Simulation summary

RPBE on r2SCAN geometries predicts that interstitial sodium (Na_i) in NbC [No. 225] (remark: not checked against measurements; the ideal crystal is unstable in this method; it pushes an atom of C off its site) has an E_sol(Na) vs. bulk Na of 9.13 eV.
PBEsol on r2SCAN geometries gives Mo on Si's site in TiSi2 [Cmcm] (the lowest of the inequivalent sites) (remark: not checked against measurements) a Mo impurity formation energy, referenced to bulk Mo and bulk Si of 1.55 eV.
RPBE on r2SCAN geometries gives tin at the nitrogen position (Sn_N) in Ti2AlN [No. 194] (remark: not checked against measurements) a solution energy of Sn relative to bulk Sn and N2 of 9.32 eV.
optB86b-vdW on r2SCAN geometries predicts that lanthanum at the titanium position (La_Ti) in TiB2 [No. 191] (rich limits set by the pure elements or spontaneous vacancies, ignoring other compounds) (remark: not checked against measurements; may not be converged with the cell's size) has a La impurity formation energy in the Ti-rich limit, referenced to bulk La of 7.11 eV and a La impurity formation energy in the B-rich limit, referenced to bulk La of 3.82 eV.
r2SCAN+rVV10 on r2SCAN geometries predicts that an interstitial Mn solute atom in hydrogen-containing amorphous silicon nitride (SiN:H, 20% H) (charge 0, mean over cells' lowest sites) (remark: not checked against measurements; the glass is a bond-switching model; the guest binds to a flaw of the glass in some cells) has an incorporation energy with respect to bulk Mn of 0.32 eV and a solution energy relative to a free Mn atom of -3.14 eV.
r2SCAN gives lanthanum at the silicon position (La_Si) in RuSi [No. 221] (remark: not checked against measurements) a La impurity formation energy, referenced to bulk La and bulk Si of 3.28 eV.
optB86b-vdW on r2SCAN geometries gives interstitial vanadium in Ti2CN [No. 141] (an ordered alloy) (remark: not checked against measurements) an E_sol(V) vs. bulk V of 7.17 eV.
r2SCAN gives interstitial Ca in a-Si:H with 10 at.% H (charge +1, Fermi level at mid-gap, mean over cells' lowest sites) (remark: not checked against measurements; a learned potential made the glass; the glass settled further in some cells; charge or spin leaves the guest in some cells) an incorporation energy with respect to bulk Ca of -1.33 eV and a solution energy relative to a free Ca atom of -3.44 eV.
r2SCAN+rVV10 on rescaled r2SCAN geometries predicts that C trapped at a vacancy of Ru in RuTi [Pm-3m] (C next to 1 Ru and 4 Ti, including the vacancy's formation, C taken from CH4 with release of H2, removed Ru referred to the pure element) (remark: not checked against measurements) has a solution energy E_sol excluding zero-point energy of 4.68 eV and a solution energy including r2SCAN zero-point energy of 4.12 eV.
PBEsol on rescaled RPBE geometries predicts that interstitial helium (He_i) in Co [No. 225] (ferromagnetic, most stable site, He next to 4 Co, He taken from He gas) (remark: not checked against measurements) has a solution energy E_sol excluding zero-point energy of 4.50 eV and a solution energy including RPBE zero-point energy of 4.58 eV.
RPBE on r2SCAN geometries gives interstitial lithium (Li_i) in ZrB2 [No. 191] (remark: not checked against measurements; may not be converged with the cell's size) an E_sol(Li) vs. bulk Li of 5.81 eV.
RPBE on r2SCAN geometries gives Al on Si's site in Ni2Si [Pnma] (rich limits set by the pure elements or spontaneous vacancies, ignoring other compounds) (remark: not checked against measurements) an Al impurity formation energy in the Ni-rich limit, referenced to bulk Al of -1.61 eV and an Al impurity formation energy in the Si-rich limit, referenced to bulk Al of -0.07 eV.
HSE06 on r2SCAN geometries predicts that an interstitial Fe solute atom in hydrogen-containing amorphous silicon nitride (SiN:H, 20% H) (charge 0, mean over cells' lowest sites) (remark: not checked against measurements; the glass is a bond-switching model; the glass settled further in some cells; the guest binds to a flaw of the glass in some cells) has a solution energy relative to a free Fe atom of -2.52 eV.
optB86b-vdW on r2SCAN geometries gives rhenium at the silicon position (Re_Si) in TaSi2 [No. 180] (remark: not checked against measurements) a Re impurity formation energy, referenced to bulk Re and bulk Si of 2.24 eV.
rev-vdW-DF2 on r2SCAN+rVV10 geometries gives one CO molecule in glassy TiSi2O6 (at one cell's lowest site, centred 2.5 Å from the nearest atom of the undisturbed glass, closest contact C to Ti 2.41 Å) (remark: not checked against measurements; a learned potential made the glass; bonds of the glass change; counted from a lower form of the glass) an E_sol (vs. free gas, < 0 if bound) of -0.33 eV.
PBEsol on r2SCAN geometries predicts that magnesium at the platinum position (Mg_Pt) in PtAl2 [No. 225] (rich limits set by the pure elements or spontaneous vacancies, ignoring other compounds) (remark: not checked against measurements) has a Mg impurity formation energy in the Pt-rich limit, referenced to bulk Mg of 3.89 eV and a Mg impurity formation energy in the Al-rich limit, referenced to bulk Mg of 1.30 eV.
r2SCAN+rVV10 on r2SCAN geometries predicts that Ti_i in Si-rich a-SiN:H with 13 at.% H (charge +3, Fermi level at mid-gap, mean over cells' lowest sites) (remark: not checked against measurements; the glass is a bond-switching model; the guest binds to a flaw of the glass in some cells) has an incorporation energy with respect to bulk Ti of 3.47 eV and a solution energy relative to a free Ti atom of -1.41 eV.
r2SCAN+rVV10 on r2SCAN geometries predicts that a single Ga interstitial in densified amorphous SiO2 (charge +1, Fermi level at mid-gap, mean over cells' lowest sites) (remark: not checked against measurements; the glass is a bond-switching model) has an incorporation energy with respect to bulk Ga of 0.88 eV and a solution energy relative to a free Ga atom of -2.15 eV.
RPBE on r2SCAN geometries gives cadmium at the nitrogen position (Cd_N) in ZrN [No. 225] (rich limits set by the pure elements or spontaneous vacancies, ignoring other compounds) (remark: not checked against measurements) a Cd impurity formation energy in the Zr-rich limit, referenced to bulk Cd of 6.28 eV and a Cd impurity formation energy in the N-rich limit, referenced to bulk Cd of 8.25 eV.
r2SCAN predicts that germanium at the tungsten position (Ge_W) in WN [No. 221] (rich limits set by the pure elements or spontaneous vacancies, ignoring other compounds) (remark: not checked against measurements) has a Ge impurity formation energy in the W-rich limit, referenced to bulk Ge of 4.13 eV and a Ge impurity formation energy in the N-rich limit, referenced to bulk Ge of 3.17 eV.
r2SCAN+rVV10 on rescaled r2SCAN geometries predicts that interstitial S in Ru2Al3 [I4/mmm] (most stable site, S next to 2 Al and 4 Ru, S taken from S2 gas) (remark: not checked against measurements) has a solution energy E_sol excluding zero-point energy of 1.51 eV and a solution energy including r2SCAN zero-point energy of 1.56 eV.
r2SCAN+rVV10 on rescaled r2SCAN geometries gives Br trapped at a vacancy of Al in OsAl [Pm-3m] (Br next to 8 Os and 6 Al, including the vacancy's formation, Br taken from HBr with release of H2, removed Al referred to the pure element) (remark: not checked against measurements) a solution energy E_sol excluding zero-point energy of 5.91 eV and a solution energy including r2SCAN zero-point energy of 5.90 eV.
r2SCAN+rVV10 on r2SCAN geometries gives an interstitial Ag atom in borosilicate glass with a B:Si ratio of 4:15 (charge -1, Fermi level at mid-gap, mean over cells' lowest sites) (remark: not checked against measurements; the glass is a bond-switching model) an incorporation energy with respect to bulk Ag of 4.43 eV and a solution energy relative to a free Ag atom of 1.26 eV.
PBEsol on rescaled r2SCAN geometries predicts that interstitial chlorine (Cl_i) in TaB2 [No. 191] (most stable site, Cl next to 1 B, Cl taken from Cl2 gas) (remark: not checked against measurements; the real crystal is probably full of vacancies, unlike this ideal one; the small cell strains the interstitial, raising its energy) has a solution energy E_sol excluding zero-point energy of 10.96 eV and a solution energy including r2SCAN zero-point energy of 11.03 eV.
rev-vdW-DF2 on r2SCAN+rVV10 geometries gives one Xe atom in glassy GeSe2 (at one cell's lowest site, centred 3.58 Å from the nearest atom of the undisturbed glass, closest contact Xe to Se 3.75 Å) (remark: not checked against measurements; a learned potential made the glass) an E_sol (vs. free gas, < 0 if bound) of -0.31 eV.
r2SCAN predicts that amorphous Y2O3 with one added Ga atom (charge +3, Fermi level at mid-gap, mean over cells' lowest sites) (remark: not checked against measurements; a learned potential made the glass) has an incorporation energy with respect to bulk Ga of -0.97 eV and a solution energy relative to a free Ga atom of -3.81 eV.
r2SCAN gives Cl bound to the Al vacancy in TiAl [No. 123] (Cl next to 4 Ti and 4 Al, including the vacancy's formation, Cl taken from Cl2 gas, removed Al referred to the pure element) (remark: not checked against measurements; run without spin, though r2SCAN would give the crystal moments) a solution energy E_sol excluding zero-point energy of 1.68 eV and a ZPE-corrected solution energy of 1.71 eV.
optB86b-vdW on r2SCAN geometries gives bismuth at the carbon position (Bi_C) in Mo2C [No. 60] (rich limits set by the pure elements or spontaneous vacancies, ignoring other compounds) (remark: not checked against measurements) a Bi impurity formation energy in the Mo-rich limit, referenced to bulk Bi of 8.21 eV and a Bi impurity formation energy in the C-rich limit, referenced to bulk Bi of 8.77 eV.
r2SCAN+rVV10 on rescaled r2SCAN geometries gives interstitial N in CoSi [P213] (most stable site, N next to 2 Si and 3 Co, N taken from N2 gas) (remark: not checked against measurements) a solution energy E_sol excluding zero-point energy of 2.83 eV and a solution energy including r2SCAN zero-point energy of 2.87 eV.
r2SCAN predicts that substitutional vanadium in Re [No. 194] (remark: not checked against measurements) has an E_sol(V) vs. bulk V of 0.35 eV.
r2SCAN gives potassium at the scandium position (K_Sc) in ScAl [No. 221] (remark: not checked against measurements; may not be converged with the cell's size) a K impurity formation energy, referenced to bulk K and bulk Sc of 3.07 eV.
PBEsol on r2SCAN geometries gives interstitial cadmium (Cd_i) in Ni3Si [No. 221] (remark: not checked against measurements; it pushes an atom of Ni off its site) an E_sol(Cd) vs. bulk Cd of 5.21 eV.